Calculated properties

1. monoclinic HfO2, zirconium–copper defect pair (Zr_Hf–Cu_i), charge 0, spin 1/2, about C1 symmetry, nucleus: Cu with 3 O at 1.95 to 2.19 Å, 1 Zr at 2.55 Å and 3 Hf at 2.63 to 2.74 Å, part of the defect, 2.55 Å from the atom with the most spin: PBEsol on HSE06 geometries (remark: transition-metal guests' couplings missed their lab check; this charge is never the stable one) A_iso(⁶³Cu) 1812 MHz, dipolar ⁶³Cu hyperfine coupling A_dip (A∥ = A_iso + 2A_dip) 35.9 MHz